| Crystal | Space group | Theory | Result |
|---|---|---|---|
| Li2PbPaCl8 | P-1 | r2SCAN+rVV10 | sizes of spin moments (with spin-orbit coupling, Pa) 0.85 μB; net spin moment (with spin-orbit coupling) 0.94 μB per formula unit |
| monoclinic Cu2FeO2(BO3) | No. 14 | r2SCAN+U | electrons per atom (filled shells, Cu 3d) 9.2; band centre from the valence band top (filled shells, Cu 3d) -3.64 eV; electrons per atom (filled shells, Fe 3d) 5.6; band centre from the valence band top (filled shells, Fe 3d) -6.20 eV; electrons per atom (filled shells, B 2p) 1.0; band centre from the valence band top (filled shells, B 2p) -5.52 eV |
| monoclinic Bi4Se5S | No. 12 | r2SCAN+rVV10 | gap slope with pressure -67.0 meV/GPa; theoretical gap slope with log volume 2.11 eV; theoretical least direct gap slope with log volume 0.64 eV; hydrostatic bulk modulus 31.5 GPa |
| Ca3AlP3 | Pnma | DFT (r2SCAN) | mean Bader basin volume (Ca) 14.1 Å³; mean Bader basin volume (Al) 6.8 Å³; mean Bader basin volume (P) 36.8 Å³ |